{"formula": "Ba₄P₂O", "sg": "#139", "xc": "DFT-HSE06", "calculated direct band gap [eV]": 1.28, "calculated E_g^SOC [eV]": 1.25}
{"formula": "Be₂SiC₂", "sg": "#115", "xc": "DFT-HSE06", "calculated direct band gap [eV]": 1.79}
{"formula": "Sr₃AlO₄F", "sg": "#140", "xc": "DFT-HSE06", "calculated direct band gap [eV]": 6.30}
{"formula": "CuSbS", "sg": "#62", "xc": "DFT-HSE06", "calculated direct band gap [eV]": 0.65, "calculated E_g^SOC [eV]": 0.53}
{"formula": "Ca2Sb2O7", "sg": "Imma", "xc": "DFT-HSE06", "calculated direct band gap [eV]": 4.08}
{"formula": "BaB₄S₇", "sg": "#31", "xc": "DFT-HSE06", "calculated direct band gap [eV]": 3.77, "density [g/cm^3]": 3.38, "energy relative to the most stable decomposition products [meV/atom]": 18}
{"formula": "AgPt2Se3", "sg": "P-3m1", "xc": "DFT-HSE06", "calculated direct band gap [eV]": 0.68, "calculated E_g^SOC [eV]": 0.50}
{"formula": "NaGaTe₂", "sg": "#140", "xc": "DFT-HSE06", "calculated direct band gap [eV]": 1.04, "calculated E_g^SOC [eV]": 0.76}
{"formula": "CrVO4-type indium orthophosphate", "xc": "DFT-HSE06", "calculated direct band gap [eV]": 4.75}
{"formula": "Sc₂O₂Se", "sg": "#194", "xc": "DFT-HSE06", "calculated direct band gap [eV]": 2.81}
{"formula": "cubic strontium difluoride", "sg": "#225", "xc": "DFT-HSE06", "calculated direct band gap [eV]": 9.12}
{"formula": "Al₂Si₂O₇", "sg": "#15", "xc": "PBE0", "calculated direct band gap [eV]": 7.92, "density [g/cm^3]": 3.18, "energy relative to the most stable decomposition products [meV/atom]": 19, "experiment": "Al2Si2O7 (metakaolinite): density 2.6 g/cm³ (298 K)"}